First-principles data

* Zr3Pt3ZnAl2, (010) film, about 12 Å thick ({10-10} on the underlying hexagonal axes), with Pd for the outermost Pt: PBEsol WF 3.93 eV
* InPS₂Se₂ in P1: HSE06 theoretical largest eigenvalue gap in the neighborhood of the Fermi level 2.902 eV, theoretical energy gap between occupied and unoccupied states 2.902 eV